Simulation summary

| Compound | Space group | Case | Theory | Electron affinity (EA) [eV] |
|---|---|---|---|---|
| Sr3V2O8 | C2 | (100) surface, 8.7 Å film | DFT (PBEsol) | 2.8 |
| BeLiN | P21/c, monoclinic | (001) surface, film 9.4 angstroms in thickness | PBEsol+D3(BJ) | 3.5 |